According to r2SCAN, Heusler Au₂ZrIn(211) surface in Fm3̄m, #225 has a work function of 4.1 eV.

According to r2SCAN, CaSbO2I in P21/m has a magnetic moment of 0.0 μB per atom.